According to PBE, Hf1 Si1 Ti1 in P6$_3$/mmc (+2.4% isotropic strain within the (0001) plane) has a strain-induced change in total energy of 16.76 meV per atom and a mean in-plane normal stress in the tension-positive convention of 6.436 GPa.
At the rVV10 level, S1 Se1 Zn2 in P3m1 (under biaxial strain of +3% in the (0001) plane, other dimensions fixed) shows a strain-induced change in total energy of 17.47 meV per atom and a mean in-plane normal stress in the tension-positive convention of 4.025 GPa.
According to PET-MAD-S 1.6+D3(BJ) (machine-learned potential), Ge1 Mg2 O4 in Fd$\bar{3}$m (-1% isotropic strain within the (110) plane) has a strain-induced change in total energy of 2.329 meV per atom and a mean in-plane normal stress in the tension-positive convention of -3.789 GPa.
At the PET-OMat-S (machine-learned potential) level, Co1 Ni2 Ru1 Si8 in P4mm (under biaxial strain of +1% in the (001) plane, other dimensions fixed) shows a strain-induced change in total energy of 2.542 meV per atom and a mean in-plane normal stress in the tension-positive convention of 2.950 GPa.
At the PET-OMat-S (machine-learned potential) level, C2 Sc1 V1 in R$\bar{3}$m (+1.2% isotropic strain within the (10$\bar{1}$0) plane) shows a strain-induced change in total energy of 4.170 meV per atom and a mean in-plane normal stress in the tension-positive convention of 5.223 GPa.
At the PET-OMat-S (machine-learned potential) level, Ge7 Si1 in Cmm2 (+1% isotropic strain within the (001) plane) shows a strain-induced change in total energy of 1.977 meV per atom and a mean in-plane normal stress in the tension-positive convention of 1.329 GPa.
At the PET-OMat-S (machine-learned potential) level, rutile TiO2 in P42/mnm (+1.5% biaxial strain in the (100) plane) shows a strain-induced change in total energy of 4.817 meV per atom and a mean in-plane normal stress in the tension-positive convention of 4.809 GPa.
At the PBEsol level, Na1 S2 Yb1 in R$\bar{3}$m (-2% [0001] uniaxial strain) (remark: 4f levels left out) shows a strain-induced change in total energy of 1.918 meV per atom and a uniaxial stress (tension positive) of -1.325 GPa.